Computed values

When an Os dopant on a Ru site in MgRuIn2 (Cmcm) (1 in every 6 substituted) is calculated with LDA (remark: doubtful: it includes the strain energy of another functional's geometry), the substitution energy is 0.66 eV.